PBE0-D3(BJ)//ωB97X-D3(BJ) run on the gas-phase ion-pair formation e⁻ + WCl4(NH2) → WCl4⁺ + NH2⁻ + e⁻ (remark: not checked against measurements) finished: thermochemical threshold E_th(0 K) = 10.64 eV